Compound  System  Method  Remark  Energy relative to 0.875 rock-salt CaO + 0.125 rock-salt BaO [meV per formula unit]
cell of 16 CaO formula units in the NaCl structure with 2 Ba substituting for Ca  one SQS supercell, lattice and ions fully relaxed  PBEsol  not checked against measurements  109.7